Computed values

We ran r2SCAN on HfZr7(001) (space group Immm) and found that its surface formation energy is 2.03 J/m².
When the (100) surface of In3Al5O12 (space group Ia-3d) is calculated with r2SCAN, the surface formation energy is 1.64 J/m².
When BeFe2(321) (space group I4/mcm) is calculated with r2SCAN, the surface formation energy is 2.68 J/m².
When Al5SiSr5(20-21) (space group P-6m2) is calculated with r2SCAN, the surface formation energy is 0.75 J/m².
When Ta5W3(110) (space group P4/mmm) is calculated with r²SCAN+rVV10, the surface formation energy is 3.21 J/m².
We ran r²SCAN+rVV10 on LiSSb(100) (space group P4/nmm) and found that its surface formation energy is 0.38 J/m².
We ran r2SCAN on the (021) surface of Co7Ge (space group Pmm2) and found that its surface formation energy is 2.01 J/m².
We ran r2SCAN on the (130) surface of Rh3Te2 (space group Cmcm) and found that its surface formation energy is 0.67 J/m².